Computed values

free-standing (001) slab of tetragonal (P42/nmc) HfO2 with 6 cation layers, indexed on a 3.6 × 3.6 × 5.2 Å cell, with 1 HCl taken up on each face per 25 Å² cell
functional: LDA on r2SCAN+rVV10 geometries
remark: not checked against measurements; the film left that phase as it relaxed, and what it became depends on the search
surface excess energy per unit area relative to the parent crystal and gaseous HCl at 0 K, averaged over both sides: 0.199 J/m²

α-cristobalite SiO2(101) with 4.9 NH2 per nm², etch step (*O)3SiF + HF(g) + HF(g) → (*O)2SiF2 + *OH + HF(g) (HF breaking the Si-O back bond, with a second HF as the proton's relay), 1.63 nm² cell
functional: HSE06-D3(BJ)//r2SCAN+rVV10 with a CCSD(T) cluster correction
remark: r2SCAN+rVV10 missed its lab check on barriers; the surface is metastable, as it has a lower form
activation energy from the adsorbed state: 1.49 eV
E(TS) − E(separated reactants): 0.44 eV
reverse barrier height measured from the adsorbed product state: 0.64 eV

reaction Rh(Me-amd)(CO)2* → Rh(Me-amd)(CO)* + CO* on Rh(111) precovered with 11.4 Al per nm², 1.57 nm² cell, Me-amd: N,N'-dimethylacetamidinate
functional: harmonic transition-state theory on optB88-vdW//rev-vdW-DF2
remark: the same calculation in rev-vdW-DF2 missed its lab check on clean surfaces' barriers; the layer has a lower arrangement that the search missed; the barrier may be far too high, as the path may not begin at the reactant's lowest pose; the surface itself rearranges; the search may have missed a lower arrangement of the layer; only an estimate, as no saddle converged; may be too fast, as any rise to the separated fragments isn't counted
log₁₀ of the surface reaction probability per collision from the gas phase at 300 °C: 0.0

corundum (aluminum oxide), lanthanum–yttrium complex (La(Al)–Y(Al)), charge -1, spin 1/2, about C1 symmetry, nucleus: Al with 6 O at 1.78 to 2.06 Å, 4.89 Å from the atom with the most spin
functional: DD-PBE0 on HSE06 geometries
remark: the isotropic part lacks core polarization
²⁷Al Fermi contact coupling A_iso: 43.5 MHz
²⁷Al anisotropic hyperfine constant b (A∥ = a + 2b): 1.74 MHz